AgMo [Cmmm], uniaxial [001] strain of +1% / PBE / lowest zone-centre optic mode frequency (negative when imaginary): 56.74 cm^-1
AgCoTe$_{4}$ [P2$_{1}$/c] / PET-OMat-S (machine-learned potential) / lowest zone-centre optic mode frequency (negative when imaginary): 39.21 cm^-1